Simulation summary

Task: estimate the DFT-PBEsol result for trigonal TaHfMo<sub>4</sub> in No. 164.
Answer: lowest optical phonon at the zone centre (negative if imaginary) 127.9 cm⁻¹, resistivity from phonons at 300 K (in the basal plane) 8.659 μΩ cm, resistivity from phonons at 300 K (along c) 8.708 μΩ cm, electron-phonon coupling constant λ 0.379 and electrons' mean free path at 300 K 9.521 nm